Simulation summary

Sr2HfMnO6 (space group P4/mmm), at 5 GPa / PBEsol (remark: not the ground state) / lattice constant a 3.952 Å / c-axis lattice parameter 7.729 Å / density 6.942 g cm⁻³ / average nearest-neighbor distance ⟨d_NN⟩ 2.070 Å / shortest bond length from Mn to its first coordination sphere 1.820 Å / d_max from Mn to its first coordination shell 1.976 Å
TaMoS2Se2 (space group P3m1) / PBE+D3(BJ) / lattice constant a 3.290 Å / c-axis lattice parameter 12.35 Å / density 7.159 g cm⁻³ / average nearest-neighbor distance ⟨d_NN⟩ 2.476 Å
BiCu4LiO4 (space group C2), -0.5% (001) biaxial strain / PBEsol / lattice constant a 7.815 Å / lattice constant b 7.957 Å / c-axis lattice parameter 5.556 Å / density 6.753 g cm⁻³ / average nearest-neighbor distance ⟨d_NN⟩ 1.883 Å / shortest bond length from Li to its first coordination sphere 1.958 Å
Ge3PbSe4 (space group Cm), -2% (010) biaxial strain / PBEsol / lattice constant a 11.28 Å / lattice constant b 8.153 Å / c-axis lattice parameter 3.994 Å / density 6.704 g cm⁻³ / average nearest-neighbor distance ⟨d_NN⟩ 2.683 Å / shortest bond length from Se to its first coordination sphere 2.634 Å